Simulation summary

Crystal, Symmetry, Case, Functional, Remark, Hole effective mass (harmonic mean over directions) [m_0]
tetragonal Ba1 O12 Sr3 Zr4, P-42m, +0.5% biaxial strain in the (001) plane, r²SCAN, doubtful, 2.800